Simulation summary

a-InGaZnO4 (low density, 5.53 g/cc), In atom (bonded to 5 O and 1 H; to 6 O without the defect; 1.96 Å from the defect) at an O vacancy holding one H (charge +1; as H on metal; the missing O was bonded to 2 In and 1 Zn; nearest metals In at 2.1 Å, In at 2.1 Å, Zn at 2.7 Å, Zn at 3.6 Å and Zn at 3.6 Å) | HSE06 on r2SCAN geometries (remark: such values missed their lab check, which had only other elements; a learned potential made the glass) | quadrupole coupling C_Q of ¹¹⁵In -123 MHz
a-In–Ga–Zn–O with cation ratio In:Ga:Zn = 4:1:1, In atom (bonded to 6 O; 3.54 Å from the defect) at interstitial H (charge -1; as H on metal; nearest metals In at 1.9 Å, Zn at 2.0 Å, In at 2.0 Å, Ga at 3.2 Å and In at 3.5 Å) | HSE06 on r2SCAN geometries (remark: such values missed their lab check, which had only other elements; a learned potential made the glass; usually not the lowest form at this charge) | quadrupole coupling C_Q of ¹¹⁵In 247 MHz
a-In–Ga–Zn–O with cation ratio In:Ga:Zn = 5:1:6, In atom (neighbours O at 2.03, 2.13, 2.22 and 2.24 Å; H at 1.85 Å; nearest metal Ga at 2.85 Å; 1.85 Å from the defect) at an O vacancy holding one H (charge -1; as H on metal; the missing O was bonded to 1 In, 1 Ga and 2 Zn; nearest metals Zn at 2.0 Å, In at 2.1 Å, Zn at 2.3 Å, Ga at 2.4 Å and Zn at 2.9 Å) | HSE06 on r2SCAN geometries (remark: such values missed their lab check, which had only other elements; a learned potential made the glass; it may ionize in a larger cell; metals trap two of the electrons, and in HSE06 such forms are almost never as stable as charge +1) | quadrupole coupling C_Q of ¹¹⁵In 130 MHz | field-gradient asymmetry η 0.53
amorphous In-Ga-Zn oxide (In:Ga:Zn = 3:1:2), In atom (bonded to 6 O; 3.53 Å from the defect) at an O vacancy holding one H (charge -1; as H on metal; the missing O was bonded to 3 In and 1 Zn; nearest metals Zn at 1.7 Å, In at 2.1 Å, In at 2.4 Å, In at 2.5 Å and In at 3.5 Å) | DFT (r2SCAN) (remark: such values missed their lab check, which had only other elements; a learned potential made the glass; it may ionize in a larger cell; metals trap two of the electrons, and in HSE06 such forms are almost never as stable as charge +1) | quadrupole coupling C_Q of ¹¹⁵In 92 MHz | field-gradient asymmetry η 0.24
non-crystalline In-Zn oxide of metal composition In:Zn = 2:1, In atom (bonded to 6 O; 2.92 Å from the defect) at interstitial H (charge -1; as a hydroxyl; nearest metals Zn at 2.3 Å, Zn at 2.5 Å, In at 2.7 Å, In at 2.9 Å and In at 2.9 Å) | HSE06 on r2SCAN geometries (remark: such values missed their lab check, which had only other elements; a learned potential made the glass; it may ionize in a larger cell; metals trap two of the electrons, and in HSE06 such forms are almost never as stable as charge +1; includes a lasting rearrangement of the glass) | quadrupole coupling C_Q of ¹¹⁵In -320 MHz
a-In–Ga–Zn–O with cation ratio In:Ga:Zn = 2:1:1, In atom (bonded to 6 O; 2.58 Å from the defect) at interstitial H (charge +1; as a hydroxyl; nearest metals Zn at 2.4 Å, Ga at 2.5 Å, In at 2.6 Å, In at 2.7 Å and In at 2.7 Å) | DFT (r2SCAN) (remark: such values missed their lab check, which had only other elements; a learned potential made the glass; the sign means little, as η is near 1) | quadrupole coupling C_Q of ¹¹⁵In -222 MHz | field-gradient asymmetry η 0.98
a-In–Ga–Zn–O with cation ratio In:Ga:Zn = 10:1:1, In atom (with a share of the trapped electrons; neighbours O at 2.09, 2.10 and 2.17 Å; nearest metal In at 3.01 Å; 1.44 Å from the defect) at an O vacancy (charge 0; the missing O was bonded to 3 In; nearest metals In at 1.4 Å, In at 2.1 Å, In at 2.2 Å, In at 3.2 Å and In at 3.6 Å) | LAK on r2SCAN geometries (remark: such values missed their lab check, which had only other elements; a learned potential made the glass) | quadrupole coupling C_Q of ¹¹⁵In -230 MHz | field-gradient asymmetry η 0.17
amorphous In2O3, In atom (bonded to 6 O; 2.70 Å from the defect) at interstitial H (charge +1; as a hydroxyl; nearest metals In at 2.5 Å, In at 2.5 Å, In at 2.6 Å, In at 2.7 Å and In at 2.8 Å) | LAK on r2SCAN geometries (remark: such values missed their lab check, which had only other elements; a learned potential made the glass) | quadrupole coupling C_Q of ¹¹⁵In 210 MHz
amorphous In-Ga-Zn oxide (In:Ga:Zn = 3:1:1), In atom (bonded to 5 O and 1 H; to 6 O without the defect; 1.84 Å from the defect) at an O vacancy holding one H (charge +1; as H on metal; the missing O was bonded to 2 In and 1 Zn; nearest metals In at 1.8 Å, Zn at 1.9 Å, In at 2.1 Å, In at 3.3 Å and Zn at 3.4 Å) | LAK on r2SCAN geometries (remark: such values missed their lab check, which had only other elements; a learned potential made the glass; includes a lasting rearrangement of the glass) | quadrupole coupling C_Q of ¹¹⁵In 154 MHz
amorphous In-Ga-Zn oxide (In:Ga:Zn = 4:2:3), In atom (bonded to 5 O; to 6 O without the defect; 2.48 Å from the defect) at an O vacancy holding one H (charge +1; as H on metal; the missing O was bonded to 3 In and 1 Zn; nearest metals In at 1.9 Å, Zn at 2.0 Å, In at 2.5 Å, In at 3.1 Å and Zn at 3.5 Å) | LAK on r2SCAN geometries (remark: such values missed their lab check, which had only other elements; a learned potential made the glass) | quadrupole coupling C_Q of ¹¹⁵In 233 MHz
non-crystalline In-Zn oxide of metal composition In:Zn = 1:1, In atom (bonded to 5 O; 3.00 Å from the defect) at an O vacancy (charge 0; the missing O was bonded to 1 In and 3 Zn; nearest metals Zn at 1.5 Å, Zn at 1.7 Å, Zn at 1.7 Å, Zn at 2.7 Å and In at 3.0 Å) | DFT (r2SCAN) (remark: such values missed their lab check, which had only other elements; a learned potential made the glass; it may ionize in a larger cell; includes a lasting rearrangement of the glass) | quadrupole coupling C_Q of ¹¹⁵In 161 MHz | field-gradient asymmetry η 0.60
non-crystalline In-Zn oxide of metal composition In:Zn = 1:2, In atom (bonded to 5 O at 2.08 to 2.24 Å), melt-quench model no. 2, without defects | DFT (r2SCAN) (remark: such values missed their lab check, which had only other elements; a learned potential made the glass) | quadrupole coupling C_Q of ¹¹⁵In 188 MHz | field-gradient asymmetry η 0.81
amorphous In-Ga-Zn oxide (In:Ga:Zn = 1:3:2), In atom (bonded to 5 O; 3.97 Å from the defect) at an O vacancy (charge +2; the missing O was bonded to 2 In, 1 Ga and 1 Zn; nearest metals Ga at 2.1 Å, In at 2.3 Å, Zn at 2.5 Å, In at 2.7 Å and Ga at 3.6 Å) | HSE06 on r2SCAN geometries (remark: such values missed their lab check, which had only other elements; a learned potential made the glass; includes a lasting rearrangement of the glass) | quadrupole coupling C_Q of ¹¹⁵In -164 MHz
amorphous In-Ga oxide (In:Ga = 3:1), In atom (bonded to 5 O; 2.81 Å from the defect) at interstitial H (charge +1; as a hydroxyl; nearest metals In at 2.5 Å, In at 2.6 Å, In at 2.8 Å, In at 2.9 Å and In at 2.9 Å) | LAK on r2SCAN geometries (remark: such values missed their lab check, which had only other elements; a learned potential made the glass) | quadrupole coupling C_Q of ¹¹⁵In 161 MHz
amorphous In-Ga-Zn oxide (In:Ga:Zn = 5:1:3), In atom (bonded to 4 O; to 5 O without the defect; 2.58 Å from the defect) at an O vacancy (charge +2; the missing O was bonded to 4 In; nearest metals In at 2.1 Å, In at 2.4 Å, In at 2.5 Å, In at 2.6 Å and Zn at 3.7 Å) | LAK on r2SCAN geometries (remark: such values missed their lab check, which had only other elements; a learned potential made the glass) | quadrupole coupling C_Q of ¹¹⁵In 320 MHz
amorphous In-Ga-Zn oxide (In:Ga:Zn = 1:1:2), In atom (bonded to 5 O; 3.82 Å from the defect) at an O vacancy holding one H (charge +1; as H on metal; the missing O was bonded to 1 In, 1 Ga and 1 Zn; nearest metals Ga at 1.6 Å, In at 2.1 Å, Zn at 2.4 Å, Zn at 3.2 Å and Zn at 3.3 Å) | HSE06 on r2SCAN geometries (remark: such values missed their lab check, which had only other elements; a learned potential made the glass) | quadrupole coupling C_Q of ¹¹⁵In 221 MHz